Calculated properties

1. gaseous RuBr2⁺, quartet, cation of: ruthenium dibromide: ωB97X-D3(BJ) (remark: a ground state's spin is unsure) harmonic wavenumber (mode 1 of 3 in ascending order) 79 cm-1, harmonic wavenumber (mode 2 of 3 in ascending order) 337 cm-1, harmonic wavenumber (mode 3 of 3 in ascending order) 362 cm-1
2. clean (-111) surface of HfO2 in the monoclinic phase, band of the rock of CH3 bonded to Si (mixed with the antisymmetric Si-C stretch of CH3 bonded to Si; the 3rd highest in wavenumber of 3 such; 3 modes per cell) at the reacting site after the step SiMe3(NMe2) → SiMe3* + NMe2*, lateral cell size 1.3 nm²: rev-vdW-DF2 (remark: such values missed their lab check in r2SCAN+rVV10; the product may have lower forms) harmonic wavenumber (intensity-weighted mean) 662 cm-1
3. 2H-tungsten(IV) sulfide (P63/mmc), C-H pair (C_S–H_i), 2H polytype, at the measured lattice, charge -1, C3v symmetry, local vibrational mode: the highest of 4, mainly a stretch of C-H: r²SCAN harmonic wavenumber 3103 cm-1, harmonic wavenumber (D in place of the defect's H) 2284 cm-1, harmonic wavenumber (¹³C in place of ¹²C at the defect's C) 3093 cm-1
4. AlN(0001) with Al on-top site coverages θ(NH2) = 0.75 and θ(NH3) = 0.25, band of the torsion of NH2 bonded to Al (mixed with the wag of NH2 bonded to Al; the lower in wavenumber of 2 such; one mode per cell), lateral cell size 1.0 nm²: rev-vdW-DF2 (remark: the slab has an unscreened polarization field) harmonic wavenumber 541 cm-1
5. gaseous SnOF⁻, singlet, anion of: fluorooxotin: ωB97X-D3(BJ) harmonic wavenumber (mode 1 of 3 in ascending order) 210 cm-1, harmonic wavenumber (mode 2 of 3 in ascending order) 448 cm-1, harmonic wavenumber (mode 3 of 3 in ascending order) 798 cm-1
6. α-quartz silicon(IV) oxide (P3221), As-B pair (AsSi–BSi), charge 0, C1 symmetry, local vibrational mode: the highest of 3, in a phonon gap: HSE06 at r2SCAN's lattice (remark: its lab check passed, but had no case like this; the structure may be metastable in r2SCAN) harmonic wavenumber 962 cm-1
7. gallium mononitride, Al-F pair (Al_Ga–F_i), charge +1, Cs symmetry, local vibrational mode: the highest of 7: PBEsol at r2SCAN's lattice harmonic wavenumber 764 cm-1
8. C (Fd-3m), interstitial C next to interstitial C, charge +1, C2h symmetry, local vibrational mode: the 3rd highest of 5 found about its light atoms, shared by the defect's C and C: HSE06 at r2SCAN's lattice (remark: the defect has a further local mode, which wasn't calculated) harmonic wavenumber 1807 cm-1
9. Si(001)-(2×1):H surface, band of the bend of SiH bonded to three Si (2 modes per cell) at the reacting site before the step BH3(g) + H* → BH2* + H2(g) (at a surface Ge atom next to Si), lateral cell size 2.4 nm²: PBEsol harmonic wavenumber (intensity-weighted mean) 583 cm-1
10. zinc-blende SiGe (F-43m), N on the Si site (NSi), an ordered alloy, charge +1, Td symmetry, local vibrational mode: the only one, 3-fold degenerate: RPBE at r2SCAN's lattice harmonic wavenumber (64-site cell, one k-point) 415 cm-1
11. β-Si3N4(0001) covered with NH2 (6.0 nm⁻²) and NH (6.0 nm⁻²), band of the antisymmetric deformation of CH3 bonded to N (4 modes per cell) at the reacting site after the step N-H* + SiMe3(NMe2) → N-SiMe2(NMe2)* + CH4, lateral cell size 1.5 nm²: PBEsol (remark: such values missed their lab check in r2SCAN+rVV10; the product may have lower forms) harmonic wavenumber (intensity-weighted mean) 1416 cm-1
12. bare aluminum (111) substrate, band of the Al-Cl stretch of Cl bonded to Al (one mode per cell) at the reacting site after the step HfCl4 → HfCl3* + Cl*, lateral cell size 1.1 nm²: rev-vdW-DF2 (remark: such values missed their lab check in r2SCAN+rVV10; the product may have lower forms) harmonic wavenumber 425 cm-1